Computed values

ZrSeTe (P21/m) was studied in PET-MAD-S 1.6 (machine-learned potential) (remark: doubtful: it includes the strain energy of another functional's geometry), where its energy relative to the P1 structure equals -2.37 meV/atom.
Within GGA-PBEsol, high quartz (SiO2) is found to have an energy relative to the P1 structure of -28.72 meV/atom.
MoSeTe (C2/m) was studied in TM (remark: doubtful: it includes the strain energy of another functional's geometry), where its energy relative to the P1 structure equals -53.69 meV/atom.
Within WC, hexagonal TeS (P63/mmc, no. 194) (remark: doubtful: it includes the strain energy of another functional's geometry) is found to have an energy relative to the P1 structure of 222.0 meV/atom.
hexagonal AlSe2 (P63/mmc, no. 194) was studied in r²SCAN+rVV10 (remark: doubtful: it includes the strain energy of another functional's geometry), where its energy relative to the P1 structure equals 231.5 meV/atom.
hexagonal TeSe (P63mc, no. 186) was studied in RPA@r²SCAN (remark: doubtful: it includes the strain energy of another functional's geometry), where its energy relative to the P1 structure equals 458.7 meV/atom.